Simulation summary

At the r2SCAN+rVV10 level, Li3PbBi3ZnCl16 in P-4, No. 81 shows a total magnetic moment per atom of 0.00 μB per atom.